Computed values

Crystal, Space group, System, Theory, Remark, Result
amorphous SiO2 with 4.1 OH per nm², -, "tricarbonyl(trimethylenemethane)ruthenium adsorbed on a full inhibitor layer of 1,2,4-triazole (bound by triazole + OH* → C2H2N3* + H2O; 3.4 per nm²), 1.45 nm² cell", HSE06-D3(BJ)//r2SCAN+rVV10, not checked against measurements; one patch of a glass that a learned potential made; the slab has a lower form, "molecular adsorption energy, E(surface + molecule) − E(surface) − E(molecule) -0.61 eV"
MoSi2, I4/mmm, Ta on Mo's site, RPBE + defect scattering theory, "not checked against measurements; only the initial slope, as a whole at.% may add far less; may not be converged with the cell's size", "Δρ0,avg/c in the dilute limit 25.4 μΩ cm per at.%"